| compound | space group | system | method | remark | result |
|---|---|---|---|---|---|
| HfZrVS6 | - | indium at the vanadium position in a sheet, 1 in every 4 substituted | r²SCAN | - | net spin moment of the cell 2.009 μB; largest spin moment on one atom 0.853 μB |
| CsAgPbF6 | P312 | neutral lithium interstitial, 27 atoms per supercell | r2SCAN+rVV10 | - | net spin moment of the cell 1 μB; largest spin moment on one atom 0.194 μB |
| α-Ga2O3 | - | iron at the gallium position, 1 in every 16 substituted | LDA+U | - | net spin moment of the cell 5 μB; largest spin moment on one atom 4.198 μB |
| ordered Ga0.5Al0.5P0.75Sb0.25 | Amm2 | neutral phosphorus vacancy (site 2 of 2), 32 atoms per supercell | mTASK | - | net spin moment of the cell 1 μB; largest spin moment on one atom 0.163 μB |
| CaInAlS4 | Cmcm | neutral calcium antisite on the indium site, 28 atoms per supercell | DD-RSH-CAM | doubtful | net spin moment of the cell 0.000 μB; largest spin moment on one atom 0.235 μB |
| rock-salt ZnO | Fm-3m | Ag substituting for Zn, 1 in 16 | r2SCAN+rVV10 | - | net spin moment of the cell 0.938 μB; largest spin moment on one atom 0.314 μB |
| Rb2AsP2 | Fmmm | neutral rubidium vacancy (8-fold site), 50 atoms per supercell | HSE | doubtful | net spin moment of the cell 1 μB |
| fergusonite LaNbO4 | C2/c | germanium at the niobium position, 1 in every 4 substituted | r²SCAN | - | net spin moment of the cell 1 μB; largest spin moment on one atom 0.161 μB |
| Cs2PtCl4 | P4/mmm | neutral cesium vacancy, 28 atoms per supercell | MS-B86bl | - | net spin moment of the cell 1 μB; largest spin moment on one atom 0.164 μB |
| W6PCl17 | Imm2 | neutral fluorine interstitial, 24 atoms per supercell | SOGGA11 | - | net spin moment of the cell 1 μB; largest spin moment on one atom 0.625 μB |
| MgCdSSe | Cm | Na substituting for Mg (next to 1 S and 3 Se), 1 in 8 | BEEF-vdW | doubtful: the moment doesn't fit the electron count, so bands are partly filled on this k-mesh | net spin moment of the cell 0.789 μB; largest spin moment on one atom 0.178 μB |
| ordered W0.75Mo0.25S1.5Se0.5 | P-6m2 | neutral tungsten vacancy (next to 3 S and 3 Se), 36 atoms per supercell | LDA | doubtful | net spin moment of the cell 0.001 μB |
| calcite-type TiBO3 | R-3c | manganese at the titanium position, 1 in every 8 substituted | r²SCAN | - | net spin moment of the cell 11 μB; largest spin moment on one atom 4.388 μB |
| ordered In0.25Al0.75P0.25As0.75 | Pmm2 | zinc at the indium position, 1 in every 4 substituted | r²SCAN | doubtful: the moment doesn't fit the electron count, so bands are partly filled on this k-mesh | net spin moment of the cell 0.638 μB; largest spin moment on one atom 0.072 μB |
| Zn2HfO4 | Pbam | tantalum at the hafnium position, 1 in every 4 substituted | r²SCAN | - | net spin moment of the cell 0.936 μB; largest spin moment on one atom 0.656 μB |
| Fe5Si3 | P63/mcm | cobalt at the silicon position, 1 in every 12 substituted | HSE | - | net spin moment of the cell 49.68 μB |